Calculated properties

r2SCAN gives an O atom (bonded to 2 In, 1 Ga and 1 Zn; to 2 In and 1 Ga without the defect; 3.98 Å from the defect) at an O vacancy (charge +2; the missing O was bonded to 1 In, 1 Ga and 2 Zn; nearest metals Zn at 2.1 Å, Zn at 2.2 Å, Ga at 2.2 Å, In at 2.3 Å and Ga at 2.9 Å) in amorphous InGaZnO4 quenched at 3 K/ps (remark: such values missed their lab check; a learned potential made the glass) a NQCC C_Q for ¹⁷O of 4.64 MHz and an EFG tensor asymmetry of 0.20. HSE06 on r2SCAN geometries predicts that an O atom (bonded to 4 Zn; 3.91 Å from the defect) at interstitial H (charge -1; as H on metal; nearest metals Ga at 1.5 Å, Zn at 2.2 Å, Zn at 2.3 Å, Zn at 2.9 Å and Zn at 3.4 Å) in amorphous Ga-Zn mixed oxide with a molar Ga-to-Zn ratio of 1:2 (remark: such values missed their lab check; a learned potential made the glass; usually not the lowest form at this charge) has a NQCC C_Q for ¹⁷O of 1.97 MHz. r2SCAN with semicore states gives an O atom (bonded to 3 Ga at 1.88 to 1.98 Å) in amorphous In-Ga mixed oxide with a molar In-to-Ga ratio of 1:1 (defect-free, quenched sample 2) (remark: such values missed their lab check; a learned potential made the glass) a NQCC C_Q for ¹⁷O of 5.47 MHz. HSE06 on r2SCAN geometries predicts that an O atom (bonded to 3 In; 3.82 Å from the defect) at an O vacancy holding one H (charge +1; as H on metal; the missing O was bonded to 2 In and 1 Zn; nearest metals In at 1.8 Å, Zn at 1.9 Å, In at 2.1 Å, In at 3.3 Å and Zn at 3.4 Å) in amorphous InGaZnO_x (In/Ga/Zn molar ratio 3/1/1) (remark: such values missed their lab check; a learned potential made the glass; includes a lasting rearrangement of the glass) has a NQCC C_Q for ¹⁷O of -4.35 MHz. LAK on r2SCAN geometries predicts that an O atom (bonded to 3 Ga at 1.87 to 1.93 Å) (the lower in coupling of 2 such) in amorphous Ga2O3 (defect-free, quenched sample 4) (remark: such values missed their lab check; a learned potential made the glass) has a NQCC C_Q for ¹⁷O of 3.73 MHz. LAK on r2SCAN geometries predicts that an O atom (bonded to 2 In and 2 Zn; 2.58 Å from the defect) at an O vacancy holding one H (charge +1; as H on metal; the missing O was bonded to 3 In and 1 Ga; nearest metals In at 2.0 Å, In at 2.2 Å, In at 2.3 Å, Ga at 2.8 Å and Zn at 3.2 Å) in amorphous InGaZnO_x (In/Ga/Zn molar ratio 3/1/2) (remark: such values missed their lab check; a learned potential made the glass) has a NQCC C_Q for ¹⁷O of -1.63 MHz. r2SCAN predicts that an O atom (bonded to 2 In and 3 Zn; 3.24 Å from the defect) at interstitial H (charge +1; as a hydroxyl; nearest metals Zn at 2.4 Å, Zn at 2.5 Å, In at 2.6 Å, In at 2.7 Å and In at 2.9 Å) in amorphous In-Zn oxide (In:Zn = 2:1) (remark: such values missed their lab check; a learned potential made the glass) has a NQCC C_Q for ¹⁷O of -1.31 MHz and an EFG tensor asymmetry of 0.66. LAK on r2SCAN geometries gives an O atom (bonded to 1 In and 3 Zn; 3.89 Å from the defect) at an O vacancy (charge 0; the missing O was bonded to 1 In and 3 Zn; nearest metals Zn at 1.4 Å, Zn at 1.8 Å, In at 2.0 Å, Zn at 2.5 Å and Zn at 3.1 Å) in amorphous In-Zn mixed oxide with a molar In-to-Zn ratio of 1:3 (remark: such values missed their lab check; a learned potential made the glass; the structure isn't a minimum in HSE06) a NQCC C_Q for ¹⁷O of 2.56 MHz. HSE06 on r2SCAN geometries predicts that an O atom (bonded to 2 Ga and 1 Zn; 3.98 Å from the defect) at an O vacancy holding two H (charge +2; as one H on metal and a hydroxyl; the missing O was bonded to 2 In, 1 Ga and 1 Zn; nearest metals Ga at 1.7 Å, In at 2.2 Å, Zn at 2.6 Å, In at 2.7 Å and Ga at 3.7 Å) in amorphous InGaZnO_x (In/Ga/Zn molar ratio 1/3/2) (remark: such values missed their lab check; a learned potential made the glass) has a NQCC C_Q for ¹⁷O of 4.68 MHz. r2SCAN with semicore states predicts that an O atom (bonded to 3 In and 1 Ga at 1.82 to 2.41 Å) in amorphous In-Ga mixed oxide with a molar In-to-Ga ratio of 3:1 (defect-free, quenched sample 3) (remark: such values missed their lab check; a learned potential made the glass) has a NQCC C_Q for ¹⁷O of -2.84 MHz. HSE06 on r2SCAN geometries predicts that an O atom (bonded to 2 In, 1 Ga and 1 Zn at 2.03 to 2.19 Å) in amorphous InGaZnO_x (In/Ga/Zn molar ratio 1/1/2) (defect-free, quenched sample 3) (remark: such values missed their lab check; a learned potential made the glass) has a NQCC C_Q for ¹⁷O of 3.40 MHz. LAK on r2SCAN geometries gives an O atom (bonded to 3 In and 1 Zn; 2.94 Å from the defect) at interstitial H (charge -1; as a hydroxyl; nearest metals In at 2.6 Å, Zn at 2.7 Å, In at 2.7 Å, In at 2.7 Å and In at 2.8 Å) in amorphous InGaZnO_x (In/Ga/Zn molar ratio 2/1/2) (remark: such values missed their lab check; a learned potential made the glass; it may ionize in a larger cell; metals trap two of the electrons, and in HSE06 such forms are almost never as stable as charge +1; includes a lasting rearrangement of the glass) a NQCC C_Q for ¹⁷O of 1.88 MHz. HSE06 on r2SCAN geometries gives an O atom (bonded to 1 In, 1 Ga and 2 Zn; 2.95 Å from the defect) at an O vacancy holding one H (charge +1; as H on metal; the missing O was bonded to 2 In and 1 Ga; nearest metals Ga at 1.7 Å, In at 2.2 Å, In at 2.3 Å, Zn at 2.7 Å and Zn at 3.5 Å) in amorphous In-Ga-Zn oxide (In:Ga:Zn = 4:2:3) (remark: such values missed their lab check; a learned potential made the glass; the sign means little, as η is near 1) a NQCC C_Q for ¹⁷O of -4.06 MHz. LAK on r2SCAN geometries predicts that an O atom (bonded to 2 In and 1 Ga at 1.92 to 2.07 Å) in amorphous In-Ga-Zn oxide (In:Ga:Zn = 4:1:1) (defect-free, quenched sample 4) (remark: such values missed their lab check; a learned potential made the glass) has a NQCC C_Q for ¹⁷O of 4.07 MHz. LAK on r2SCAN geometries gives an O atom (neighbours Ga at 1.86 Å (which has 4 O), Ga at 1.93 Å (5 O), Ga at 1.99 Å (4 O); 2.18 Å from the defect) at an O vacancy holding one H (charge -1; as H on metal; the missing O was bonded to 3 Ga; nearest metals Ga at 1.9 Å, Ga at 1.9 Å, Ga at 2.3 Å, Zn at 3.2 Å and Ga at 3.3 Å) in amorphous Ga-Zn mixed oxide with a molar Ga-to-Zn ratio of 2:1 (remark: such values missed their lab check; a learned potential made the glass; metals trap two of the electrons, and in HSE06 such forms are almost never as stable as charge +1) a NQCC C_Q for ¹⁷O of 5.63 MHz and an EFG tensor asymmetry of 0.43.